Simulation summary

According to PBEsol on HSE06 geometries, Zn on Si's site next to interstitial Co in diamond cubic Si (space group Fd-3m) (charge -1, spin 1, about C3v symmetry, nucleus: Si with 3 Si at 2.34 Å, 1 Zn at 2.43 Å and 1 Co at 2.65 Å, 2.65 Å from the atom with the most spin, mean of 3 alike) (remark: the isotropic part lacks core polarization) has an isotropic ²⁹Si hyperfine coupling a of -34.4 MHz and an axial ²⁹Si hyperfine coupling b (A∥ = a + 2b) of -4.67 MHz. According to r²SCAN on HSE06 geometries, the Cl_C–C_Si center in 4H-SiC (4H polytype, charge +2, spin 1/2, on the hexagonal site of Si and the quasi-cubic site of C, about Cs symmetry, nucleus: Si with 4 C at 1.87 to 1.92 Å, 2.8 Å from the atom with the most spin, mean of 2 alike) (remark: the isotropic part lacks core polarization) has an isotropic ²⁹Si hyperfine coupling a of -19.4 MHz and an axial ²⁹Si hyperfine coupling b (A∥ = a + 2b) of -1.59 MHz. At the DD-PBE0 on HSE06 geometries level, the Mg_Si–B_Si center in beta-Si3N4 (space group P63/m, #176) (charge 0, spin 1/2, about C1 symmetry, nucleus: Si with 4 N at 1.70 to 1.92 Å, 2.72 Å from the atom with the most spin) (remark: the isotropic part lacks core polarization) shows an isotropic ²⁹Si hyperfine coupling a of -42.9 MHz and an axial ²⁹Si hyperfine coupling b (A∥ = a + 2b) of -4.35 MHz.